compound; space group; case; method; remark; result
CaHfNi₂C₂; P4̄m2; -3% biaxial strain in the (001) plane, other dimensions held; LDA; -; "mean distance to the nearest neighbour 1.934 Å; shortest distance from C to its first shell of neighbours 1.713 Å; longest distance from C to its first shell of neighbours 1.713 Å"
fluorite IrO₂; Fm3̄m; -; rSCAN; doubtful: it includes the strain energy of another functional's geometry; energy relative to the Pa-3 structure 354.6 meV/atom